Computed values

crystal  symmetry  system  functional  remark  result
In2GaP3  I-4m2  -  DFT (r2SCAN)  -  calculated lowest direct bandgap 1.221 eV
Ba2ZrTiO6  Pmm2  -  DFT (PBE)  doubtful  hole conductivity effective mass (directional harmonic mean) 1.293 m₀
In3NP2  P3m1  -  PET-OMat-S (machine-learned potential)  -  volume 22.8 A^3/atom
AlNbO4  P21/c  -  HSE06@PBE  -  calculated lowest direct bandgap 4.241 eV
ordered Si0.5Ge0.5  P3m1  -3% (11-20) biaxial strain  Tersoff (force field)  -  volume 20.4 A^3/atom
ordered Sc0.75Al0.25N  Pm-3m  -  DFT (PBEsol)  -  a 4.395 Å; density ρ 4.263 g/cm³; average nearest-neighbor distance 2.197 Å
ordered Sc0.5Al0.5N  P4/mmm  -  DFT (PBE)  -  calculated lowest direct bandgap 0.753 eV
GaAl2N3  P3m1  -  DFT (PBEsol)  doubtful  CBM effective mass 0.25 m₀
Y3BiO4Se2  Amm2  -  DFT (r2SCAN)  -  maximum distance from Y to its first-shell neighbors 2.252 Å
Pb3SnTe4  P4/mmm  -  DFT (PBE)  -  density ρ 7.453 g/cm³; average nearest-neighbor distance 3.249 Å; a 4.614 Å; unit-cell parameter c 13.09 Å; average of the 6 shortest interatomic distances from the Te site 3.266 Å
Co2GeS2Se  P21  -  DFT (PBEsol)  -  volume 14.0 A^3/atom
WReS4  -  sheet  DFT (PBEsol)  -  mean density of states in a window of roughly ±0.2 eV centred on EF 0.476 states/eV per atom